Computed values

crystal	system	method	remark	result
P_Ge at a Ge dangling-bond site backed by three Ge atoms near the Ge(001)/GeO2 interface	1.4 Å from interface 2 on the Ge side	r2SCAN	one site in one model; not checked against measurements	passivation reaction energy (negative if exothermic) exchanging atoms with black P and Ge (Fermi level at mid-gap of Ge) -0.32 eV
In-Ga-Zn oxide (amorphous, 1:2:1 metal atomic ratio)	Ga atom (bonded to 5 O; 2.53 Å from the defect) at interstitial H (charge +1; as a hydroxyl; nearest metals Ga at 2.4 Å, Ga at 2.5 Å, Zn at 2.9 Å, In at 3.1 Å and Ga at 3.2 Å)	HSE06 on r2SCAN geometries	such values missed their lab check; a learned potential made the glass	⁷¹Ga C_Q -25.2 MHz